DFT results

PuNaSiS4 (space group P-1, #2) by r2SCAN shifted to the HSE06 gap → direct absorption edge (α = 1 μm⁻¹) 2.90 eV, calculated absorption onset energy minus bandgap 0.03 eV, direct absorption edge (α = 10 μm⁻¹) 4.50 eV, direct absorption coefficient at 589 nm 0.00 per μm, ideal solar conversion efficiency of a 0.5 micron thick PV cell without phonon-assisted absorption 5.5 %